Calculated properties

formula & space group & case & functional & remark & result \\
\hline
HfZrO4 & Pc & C on O's site next to interstitial H, on the O site with 1 Hf + 2 Zr neighbours at a mean 2.11 Å, net spin 0 μB at charge +3 and 1 μB at charge +2, in a metastable form at charge +2 & HISS & it has rearranged away from the named sites; one charge is never the lowest (negative U); the host also self-traps holes; such values missed their lab check & luminescence band width at 0 K for capture of a hole by the defect with charge +2 0.56 eV \\
m-hafnium oxide & - & (H$_\text{i}$ + In$_\text{Hf}$) complex, net spin 1 μB at charge -1 and 0 μB at charge -2, in a metastable form at charge -2 & DD-r2SCAN & one charge is never the lowest (negative U); a lower electronic state was found; the pair isn't bound at some charges; the host also self-traps holes; such values missed their lab check & luminescence band width at 0 K for capture of a hole by the defect with charge -2 0.49 eV \\
baddeleyite (zirconia) & - & Pb$_\text{Zr}$ center, net spin 1 μB at charge -1 and 0 μB at charge -2 & HSE06 & one charge is never the lowest (negative U); such values missed their lab check & emission bandwidth at 0 K for electron capture by a center of charge -1 0.58 eV \\
alpha-alumina & - & Tc$_\text{Al}$ center, net spin 1 μB at charge -1 and 0 μB at charge -2 & r2SCAN & a lower electronic state was found; such values missed their lab check & luminescence band width at 0 K for capture of a hole by the defect with charge -2 0.71 eV \\
beta-gallium oxide & C2/m & Sb$_\text{Ga}$ center, on the Ga site with 6 O neighbours at a mean 2.00 Å, net spin 0 μB at charge +2 and 1 μB at charge +1 & DD-r2SCAN & one charge is never the lowest (negative U); the host also self-traps holes; such values missed their lab check & luminescence band width at 0 K for capture of a hole by the defect with charge +1 0.70 eV \\
alpha-gallium nitride & - & (S$_\text{N}$ + Ca$_\text{Ga}$) complex, net spin 1 μB at charge +1 and 0 μB at charge 0 & HSE06 & such values missed their lab check & emission bandwidth at 0 K for electron capture by a center of charge +1 0.41 eV \\
IGZO & P2/m & (Sn$_\text{Ga}$ + N$_\text{O}$) complex, with its cations ordered, on the O site with 2 Ga + 2 Zn neighbours at a mean 2.03 Å, net spin 1 μB at charge +3 and 0 μB at charge +2 & HSE06 & one charge is never the lowest (negative U); the pair isn't bound at some charges; such values missed their lab check & emission bandwidth at 0 K for electron capture by a center of charge +3 0.54 eV \\
h-boron nitride & P6$_3$/mmc & C$_\text{B}$ center, net spin 0 μB at charge +1 and 1 μB at charge 0 & HISS & such values missed their lab check & emission bandwidth at 0 K for electron capture by a center of charge +1 0.50 eV; luminescence band width at 0 K for capture of a hole by the defect with charge 0 0.74 eV \\
zinc-blende gallium arsenide & - & Rh$_\text{Ga}$ center, net spin 1 μB at charge +1 and 2 μB at charge 0 & DD-r2SCAN & the spin is unsure; such values missed their lab check & emission bandwidth at 0 K for electron capture by a center of charge +1 0.11 eV; luminescence band width at 0 K for capture of a hole by the defect with charge 0 0.10 eV \\
2H-aluminum nitride & - & (V$_\text{N}$ + B$_\text{Al}$) complex, net spin 0 μB at charge +1 and 1 μB at charge 0 & DD-r2SCAN & such values missed their lab check & emission bandwidth at 0 K for electron capture by a center of charge +1 0.52 eV; luminescence band width at 0 K for capture of a hole by the defect with charge 0 0.70 eV \\
beta-silicon nitride & - & (H$_\text{i}$ + V$_\text{N}$) complex, on the N site with 3 Si neighbours at a mean 1.73 Å, net spin 0 μB at charge +2 and 1 μB at charge +1 & r2SCAN & one charge is never the lowest (negative U); such values missed their lab check & emission bandwidth at 0 K for electron capture by a center of charge +2 0.43 eV \\
4H-SiC & P63mc & Mg on Si's site next to interstitial C, on the quasi-cubic site of Si, net spin 1 μB at charge +1 and 0 μB at charge 0, in a metastable form at charge 0 & HISS & it has rearranged away from the named sites; such values missed their lab check & emission bandwidth at 0 K for electron capture by a center of charge +1 0.42 eV; luminescence band width at 0 K for capture of a hole by the defect with charge 0 0.53 eV \\
diamond cubic silicon & Fd-3m & (N$_\text{Si}$ + Ge$_\text{Si}$) complex, net spin 1 μB at charge 0 and 0 μB at charge -1 & r2SCAN & such values missed their lab check & luminescence band width at 0 K for capture of a hole by the defect with charge -1 0.17 eV \\
carbon & Fd-3m & vanadium on a lattice site, net spin 0 μB at charge +1 and 1 μB at charge 0 & r2SCAN & such values missed their lab check & emission bandwidth at 0 K for electron capture by a center of charge +1 0.18 eV \\